Computed values

Calculations on the (101) surface plane of Ho1 Ir1 Si1 (Pnma) with RPBE yield an E_ads(H) from RPBE of -0.73 eV, an E_ads(S) from RPBE of -2.32 eV and a RPBE adsorption energy of H relative to that of S of 1.59 eV.